Relaxed structures from a DFT study of Se on As's site at the Ga core of the Lomer edge dislocation in GaAs (F-43m)

They can include metastable forms and reference structures, such as a clean host or a free molecule. Learned potentials proposed many of the starting structures, and made any amorphous part.

The defect in the dipole's cell (As279Ga280Se, charge +1), relaxed in r2SCAN:
560
Lattice="19.9079 -20.1493 -2.0116 19.9108 20.1493 1.9971 0 0 16.0337" pbc="T T T"
Ga 19.949 -18.003 -0.007
As 22.043 -16.564 -0.009
As 18.073 -16.511 -0.008
Ga 20.442 -12.25 -0.008
Ga 24.434 -12.285 -0.009
Ga 16.546 -12.14 -0.009
Ga 12.633 -11.981 -0.006
As 26.512 -10.885 -0.01
As 18.533 -10.754 -0.006
As 22.455 -10.814 -0.009
As 10.615 -10.676 -0.002
As 14.636 -10.675 -0.008
Ga 8.614 -6.676 0.01
Ga 12.617 -6.675 0.008
Ga 16.51 -6.566 -0.002
Ga 20.374 -6.477 -0.007
Ga 24.381 -6.47 -0.01
Ga 28.469 -6.379 -0.011
Ga 32.581 -6.379 -0.012
As 10.615 -5.39 0.016
As 6.717 -5.224 0.004
As 14.514 -5.224 0.003
As 18.361 -5.036 -0.006
As 22.322 -5.027 -0.008
As 26.358 -4.975 -0.01
As 34.692 -4.976 -0.012
As 30.525 -4.855 -0.011
Ga 9.397 -1.235 -0.002
Ga 11.834 -1.235 -0.002
Ga 5.548 -0.818 0.002
Ga 15.682 -0.818 -0.003
Ga 1.537 -0.741 0
Ga 19.694 -0.741 -0.007
Ga 23.729 -0.699 -0.009
Ga 37.322 -0.698 -0.013
Ga 27.819 -0.622 -0.01
Ga 33.231 -0.622 -0.012
As 19.552 -19.402 1.997
Ga 18.292 -15.094 1.996
Ga 22.259 -15.141 1.996
As 20.329 -13.673 1.996
As 24.348 -13.739 1.995
As 16.475 -13.516 1.996
Ga 18.536 -9.362 1.998
Ga 22.459 -9.368 1.995
Ga 26.502 -9.394 1.994
Ga 10.615 -9.333 2.001
Ga 14.634 -9.335 2
As 8.603 -8.023 2.006
As 12.627 -8.022 2.004
As 16.583 -7.934 2
As 20.474 -7.9 1.997
As 24.466 -7.93 1.995
As 28.512 -7.876 1.993
Ga 10.615 -4.023 2.01
Ga 6.839 -3.857 2.007
Ga 14.393 -3.857 2.005
Ga 18.167 -3.623 1.998
Ga 22.134 -3.596 1.996
Ga 26.223 -3.52 1.994
Ga 34.828 -3.52 1.992
Ga 30.526 -3.362 1.993
As 8.79 -2.512 2
As 12.441 -2.513 2
As 5.115 -2.211 2.004
As 16.116 -2.211 1.999
As 20.052 -2.146 1.997
As 24.06 -2.117 1.996
As 36.989 -2.117 1.991
As 28.224 -2.023 1.994
As 32.827 -2.023 1.992
Ga 8.186 1.911 2.002
Ga 13.045 1.911 1.999
Ga 4.053 2.1 2.004
Ga 17.179 2.1 1.997
Ga 21.191 2.146 1.996
Ga 25.128 2.205 1.996
Ga 35.924 2.205 1.99
Ga 28.792 2.68 1.994
Ga 32.259 2.68 1.993
As 10.616 3.107 2
As 6.242 3.466 2.001
As 14.989 3.465 1.998
As 19.097 3.585 1.997
As 23.068 3.638 1.996
As 26.769 3.932 1.995
As 34.282 3.932 1.992
As 30.526 4.277 1.994
Ga 8.601 7.719 2.001
Ga 12.632 7.719 2
Ga 16.707 7.864 1.998
Ga 20.7 7.899 1.996
Ga 24.595 8.009 1.992
Ga 28.509 8.168 1.993
As 10.617 9.243 2
As 14.629 9.264 1.999
As 18.686 9.335 1.998
As 22.608 9.396 1.995
As 26.505 9.474 1.992
Ga 24.632 13.584 1.998
Ga 16.761 13.679 1.999
Ga 20.767 13.672 1.998
As 18.82 15.122 1.998
As 22.78 15.113 1.998
Ga 19.948 -18.001 4.001
As 22.043 -16.564 4
As 18.072 -16.509 4.001
Ga 20.443 -12.251 4.001
Ga 24.434 -12.285 3.999
Ga 16.549 -12.143 4.002
Ga 12.632 -11.979 4.004
As 26.512 -10.885 3.998
As 18.534 -10.755 4.002
As 22.456 -10.814 3.999
As 10.615 -10.675 4.004
As 14.64 -10.681 4.003
Ga 8.627 -6.673 4.005
Ga 12.604 -6.673 4.003
Ga 16.505 -6.563 4.003
Ga 20.373 -6.476 4
Ga 24.381 -6.469 3.999
Ga 28.469 -6.379 3.998
Ga 32.581 -6.379 3.997
As 10.615 -5.369 4.004
As 6.723 -5.224 4.005
As 14.508 -5.224 4.003
As 18.36 -5.037 4.001
As 22.321 -5.027 4
As 26.358 -4.975 3.998
As 34.692 -4.976 3.996
As 30.525 -4.855 3.997
Ga 9.398 -1.233 4.004
Ga 11.833 -1.233 4.005
Ga 5.549 -0.818 4.007
Ga 15.682 -0.817 4.002
Ga 1.537 -0.741 4.008
Ga 19.695 -0.741 4.001
Ga 23.729 -0.698 4
Ga 37.322 -0.698 3.995
Ga 27.819 -0.621 3.998
Ga 33.231 -0.621 3.996
As 7.748 0.53 4.006
As 13.482 0.53 4.003
As 3.674 0.697 4.008
As 17.557 0.697 4.001
As 21.588 0.747 4
As 25.623 0.818 4
As 35.428 0.819 3.995
As 29.282 1.344 3.998
As 31.769 1.345 3.997
Ga 10.616 4.635 4.004
Ga 6.405 4.909 4.006
Ga 14.827 4.908 4.003
Ga 18.882 5.008 4.001
Ga 22.85 5.054 3.999
Ga 26.678 5.305 3.998
Ga 34.373 5.306 3.996
Ga 30.526 5.577 3.997
As 8.582 6.213 4.005
As 12.65 6.213 4.004
As 16.792 6.409 4.002
As 20.812 6.476 4.001
As 24.665 6.632 3.997
As 28.516 6.837 3.998
As 32.536 6.837 3.996
Ga 10.617 10.747 4.004
Ga 14.64 10.755 4.003
Ga 18.683 10.78 4.002
Ga 22.605 10.788 4
Ga 26.507 10.814 4
As 16.675 12.219 4.003
As 20.666 12.249 4.001
As 24.559 12.216 4.001
As 12.629 12.273 4.004
Ga 22.975 16.525 4.002
Ga 19.008 16.553 4.002
As 21.089 18.003 4.001
As 19.552 -19.402 6.005
Ga 18.292 -15.094 6.006
Ga 22.258 -15.141 6.005
As 20.329 -13.672 6.005
As 24.347 -13.738 6.003
As 16.475 -13.516 6.009
Ga 18.536 -9.362 6.005
Ga 22.459 -9.368 6.003
Ga 26.502 -9.394 6.002
Ga 10.615 -9.333 6.008
Ga 14.634 -9.335 6.006
As 8.603 -8.023 6.005
As 12.627 -8.022 6.003
As 16.582 -7.934 6.005
As 20.474 -7.9 6.004
As 24.466 -7.93 6.003
As 28.512 -7.876 6.002
Ga 10.615 -4.023 5.998
Ga 6.838 -3.857 6.003
Ga 14.393 -3.857 6.002
Ga 18.167 -3.623 6.004
Ga 22.134 -3.596 6.004
Ga 26.223 -3.52 6.002
Ga 34.828 -3.521 6
Ga 30.525 -3.362 6.001
As 8.789 -2.512 6.009
As 12.441 -2.513 6.009
As 5.114 -2.211 6.01
As 16.116 -2.211 6.005
As 20.052 -2.146 6.005
As 24.061 -2.117 6.004
As 36.989 -2.117 5.999
As 28.224 -2.023 6.002
As 32.827 -2.023 6
Ga 8.186 1.911 6.01
Ga 13.046 1.911 6.006
Ga 4.053 2.1 6.011
Ga 17.179 2.1 6.005
Ga 21.192 2.148 6.004
Ga 25.129 2.206 6.004
Ga 35.923 2.207 5.999
Ga 28.792 2.682 6.002
Ga 32.259 2.682 6.001
As 10.616 3.107 6.009
As 6.242 3.466 6.011
As 14.99 3.465 6.008
As 19.097 3.585 6.006
As 23.069 3.64 6.005
As 26.769 3.934 6.003
As 34.282 3.934 6
As 30.526 4.279 6.001
Ga 8.601 7.719 6.009
Ga 12.632 7.719 6.008
Ga 16.707 7.864 6.006
Ga 20.699 7.898 6.005
Ga 24.592 8.006 6.003
Ga 28.509 8.17 6.002
As 10.617 9.243 6.008
As 14.629 9.264 6.007
As 18.685 9.335 6.006
As 22.607 9.395 6.004
As 26.5 9.468 6.003
Ga 24.637 13.587 6.003
Ga 16.761 13.679 6.007
Ga 20.768 13.672 6.005
As 18.82 15.122 6.006
As 22.781 15.112 6.005
Ga 19.949 -18.002 8.01
As 22.043 -16.564 8.009
As 18.072 -16.511 8.01
Ga 20.442 -12.25 8.009
Ga 24.434 -12.284 8.008
Ga 16.546 -12.14 8.014
Ga 12.633 -11.981 8.013
As 26.512 -10.884 8.007
As 18.533 -10.754 8.011
As 22.455 -10.813 8.008
As 10.615 -10.676 8.011
As 14.635 -10.674 8.014
Ga 8.614 -6.676 8.001
Ga 12.617 -6.675 7.999
Ga 16.51 -6.566 8.008
Ga 20.374 -6.477 8.008
Ga 24.381 -6.47 8.007
Ga 28.469 -6.379 8.006
Ga 32.581 -6.379 8.005
As 10.615 -5.39 7.992
As 6.717 -5.223 8.005
As 14.514 -5.224 8.004
As 18.361 -5.036 8.008
As 22.322 -5.027 8.008
As 26.358 -4.975 8.006
As 34.692 -4.976 8.004
As 30.525 -4.855 8.005
Ga 9.398 -1.235 8.011
Ga 11.834 -1.235 8.011
Ga 5.548 -0.818 8.012
Ga 15.682 -0.818 8.007
Ga 1.537 -0.741 8.015
Ga 19.695 -0.741 8.009
Ga 23.729 -0.698 8.008
Ga 37.322 -0.698 8.003
Ga 27.819 -0.622 8.006
Ga 33.231 -0.621 8.004
As 7.748 0.529 8.017
As 13.483 0.529 8.014
As 3.674 0.697 8.016
As 17.557 0.697 8.009
As 21.588 0.747 8.009
As 25.623 0.818 8.008
As 35.428 0.819 8.003
As 29.282 1.344 8.006
As 31.769 1.345 8.005
Ga 10.616 4.637 8.012
Ga 6.404 4.911 8.014
Ga 14.828 4.911 8.011
Ga 18.882 5.008 8.01
Ga 22.85 5.054 8.01
Ga 26.678 5.305 8.007
Ga 34.373 5.305 8.005
Ga 30.526 5.577 8.006
As 8.582 6.214 8.013
As 12.65 6.214 8.012
As 16.793 6.411 8.011
As 20.812 6.476 8.01
As 24.665 6.633 8.009
As 28.516 6.837 8.007
As 32.536 6.837 8.005
Ga 10.617 10.747 8.013
Ga 14.64 10.755 8.012
Ga 18.683 10.78 8.01
Ga 22.605 10.788 8.008
Ga 26.507 10.814 8.006
As 16.675 12.219 8.011
As 20.666 12.249 8.009
As 24.559 12.216 8.006
As 12.629 12.273 8.012
Ga 22.975 16.525 8.008
Ga 19.008 16.553 8.01
As 21.089 18.003 8.009
Ga 10.614 -3.98 9.918
As 19.552 -19.403 10.014
Ga 18.293 -15.096 10.014
Ga 22.259 -15.141 10.013
As 20.329 -13.673 10.013
As 24.347 -13.738 10.012
As 16.476 -13.519 10.015
Ga 18.535 -9.362 10.015
Ga 22.458 -9.368 10.012
Ga 26.502 -9.394 10.011
Ga 10.615 -9.348 10.02
Ga 14.633 -9.332 10.02
As 8.616 -8.017 10.009
As 12.614 -8.017 10.007
As 16.581 -7.932 10.014
As 20.473 -7.9 10.013
As 24.465 -7.929 10.011
As 28.512 -7.876 10.01
Ga 6.826 -3.861 10.001
Ga 14.404 -3.862 10.001
Ga 18.168 -3.625 10.012
Ga 22.134 -3.596 10.012
Ga 26.222 -3.52 10.011
Ga 34.828 -3.521 10.009
Ga 30.526 -3.362 10.01
As 8.774 -2.51 10.028
As 12.455 -2.512 10.029
As 5.111 -2.209 10.018
As 16.119 -2.209 10.014
As 20.052 -2.146 10.013
As 24.06 -2.117 10.012
As 36.99 -2.117 10.007
As 28.224 -2.023 10.011
As 32.827 -2.024 10.009
Ga 8.186 1.916 10.017
Ga 13.046 1.916 10.014
Ga 4.053 2.1 10.02
Ga 17.179 2.1 10.013
Ga 21.191 2.147 10.013
Ga 25.128 2.205 10.012
Ga 35.924 2.205 10.007
Ga 28.792 2.68 10.01
Ga 32.259 2.68 10.009
As 10.616 3.109 10.017
As 6.241 3.468 10.019
As 14.991 3.467 10.016
As 19.097 3.585 10.014
As 23.068 3.638 10.013
As 26.769 3.932 10.01
As 34.282 3.932 10.008
As 30.526 4.277 10.009
Ga 8.601 7.72 10.018
Ga 12.632 7.719 10.016
Ga 16.707 7.864 10.015
Ga 20.7 7.899 10.014
Ga 24.595 8.009 10.014
Ga 28.508 8.168 10.011
As 10.616 9.243 10.017
As 14.629 9.265 10.016
As 18.686 9.335 10.015
As 22.608 9.396 10.012
As 26.505 9.474 10.014
Ga 24.632 13.584 10.008
Ga 16.761 13.679 10.015
Ga 20.767 13.672 10.013
As 18.82 15.122 10.014
As 22.78 15.112 10.012
Ga 19.949 -18.003 12.018
As 22.043 -16.565 12.017
As 18.073 -16.511 12.018
Ga 20.443 -12.251 12.017
Ga 24.434 -12.285 12.016
Ga 16.549 -12.144 12.019
Ga 12.635 -11.987 12.02
As 26.512 -10.884 12.015
As 18.534 -10.755 12.019
As 22.455 -10.813 12.016
As 10.615 -10.685 12.021
As 14.638 -10.68 12.02
Ga 8.557 -6.713 12.023
Ga 12.671 -6.712 12.02
Ga 16.506 -6.569 12.019
Ga 20.37 -6.478 12.017
Ga 24.379 -6.47 12.015
Ga 28.469 -6.379 12.014
Ga 32.582 -6.379 12.014
Se 10.614 -5.362 12.02
As 6.717 -5.203 12.021
As 14.513 -5.204 12.02
As 18.355 -5.035 12.018
As 22.318 -5.027 12.017
As 26.357 -4.975 12.015
As 34.693 -4.976 12.013
As 30.525 -4.855 12.014
Ga 9.4 -1.224 12.021
Ga 11.831 -1.224 12.021
Ga 5.548 -0.819 12.023
Ga 15.682 -0.818 12.019
Ga 1.537 -0.742 12.025
Ga 19.694 -0.742 12.018
Ga 23.729 -0.699 12.016
Ga 37.322 -0.698 12.012
Ga 27.819 -0.622 12.015
Ga 33.232 -0.622 12.013
As 7.746 0.533 12.023
As 13.484 0.534 12.02
As 3.674 0.697 12.024
As 17.556 0.697 12.018
As 21.587 0.746 12.017
As 25.623 0.817 12.017
As 35.428 0.818 12.011
As 29.282 1.343 12.014
As 31.769 1.344 12.013
Ga 10.616 4.637 12.021
Ga 6.404 4.912 12.023
Ga 14.828 4.911 12.02
Ga 18.882 5.008 12.018
Ga 22.849 5.053 12.017
Ga 26.677 5.302 12.015
Ga 34.374 5.303 12.013
Ga 30.526 5.574 12.014
As 8.582 6.214 12.022
As 12.65 6.214 12.021
As 16.793 6.411 12.019
As 20.812 6.476 12.018
As 24.665 6.63 12.016
As 28.516 6.833 12.014
As 32.536 6.834 12.012
Ga 10.617 10.748 12.021
Ga 14.64 10.755 12.02
Ga 18.684 10.78 12.019
Ga 22.606 10.787 12.017
Ga 26.509 10.816 12.02
As 16.676 12.219 12.02
As 20.668 12.249 12.018
As 24.561 12.218 12.015
As 12.63 12.274 12.021
Ga 22.973 16.524 12.015
Ga 19.008 16.553 12.018
As 21.089 18.003 12.017
As 19.552 -19.403 14.022
Ga 18.293 -15.096 14.022
Ga 22.259 -15.141 14.021
As 20.329 -13.673 14.021
As 24.348 -13.738 14.02
As 16.476 -13.519 14.023
Ga 18.536 -9.362 14.023
Ga 22.458 -9.368 14.02
Ga 26.502 -9.394 14.019
Ga 10.616 -9.348 14.022
Ga 14.634 -9.333 14.019
As 8.616 -8.017 14.036
As 12.615 -8.017 14.034
As 16.581 -7.932 14.025
As 20.473 -7.9 14.022
As 24.465 -7.929 14.02
As 28.512 -7.876 14.019
Ga 6.826 -3.862 14.042
Ga 14.405 -3.862 14.04
Ga 18.168 -3.625 14.024
Ga 22.134 -3.597 14.021
Ga 26.222 -3.521 14.019
Ga 34.829 -3.521 14.017
Ga 30.525 -3.362 14.018
As 8.774 -2.511 14.014
As 12.456 -2.512 14.014
As 5.111 -2.209 14.029
As 16.119 -2.209 14.024
As 20.052 -2.146 14.022
As 24.06 -2.117 14.021
As 36.99 -2.117 14.016
As 28.224 -2.024 14.019
As 32.827 -2.024 14.017
Ga 8.186 1.915 14.028
Ga 13.045 1.915 14.025
Ga 4.054 2.1 14.029
Ga 17.179 2.1 14.022
Ga 21.191 2.146 14.021
Ga 25.128 2.204 14.021
Ga 35.924 2.205 14.015
Ga 28.792 2.679 14.019
Ga 32.26 2.68 14.018
As 10.616 3.109 14.025
As 6.241 3.468 14.027
As 14.991 3.467 14.024
As 19.097 3.585 14.022
As 23.068 3.637 14.022
As 26.769 3.931 14.019
As 34.282 3.931 14.017
As 30.526 4.276 14.018
Ga 8.601 7.72 14.026
Ga 12.632 7.719 14.025
Ga 16.707 7.864 14.024
Ga 20.699 7.898 14.022
Ga 24.592 8.005 14.02
Ga 28.506 8.162 14.019
As 10.616 9.243 14.026
As 14.629 9.265 14.024
As 18.686 9.335 14.023
As 22.608 9.395 14.021
As 26.503 9.469 14.02
Ga 24.636 13.581 14.02
Ga 16.763 13.679 14.024
Ga 20.771 13.671 14.022
As 18.823 15.122 14.023
As 22.785 15.113 14.021
Ga 10.615 -3.98 14.122
As 7.748 0.528 16.029
As 13.482 0.529 16.026
As 3.674 0.697 16.033
As 17.557 0.697 16.026
As 21.587 0.746 16.025
As 25.623 0.817 16.025
As 35.428 0.818 16.02
As 29.282 1.343 16.023
As 31.769 1.344 16.022
Ga 10.616 4.636 16.03
Ga 6.405 4.911 16.032
Ga 14.828 4.911 16.028
Ga 18.882 5.008 16.027
Ga 22.849 5.053 16.025
Ga 26.677 5.302 16.024
Ga 34.374 5.303 16.021
Ga 30.526 5.574 16.023
As 8.582 6.214 16.03
As 12.65 6.213 16.029
As 16.793 6.41 16.028
As 20.812 6.476 16.026
As 24.665 6.63 16.024
As 28.516 6.833 16.024
As 32.536 6.834 16.023
Ga 10.617 10.747 16.03
Ga 14.64 10.755 16.029
Ga 18.684 10.78 16.028
Ga 22.606 10.787 16.024
Ga 26.508 10.816 16.02
As 16.676 12.219 16.028
As 20.668 12.249 16.027
As 24.561 12.218 16.025
As 12.63 12.273 16.029
Ga 22.974 16.524 16.027
Ga 19.008 16.553 16.027
As 21.089 18.003 16.026
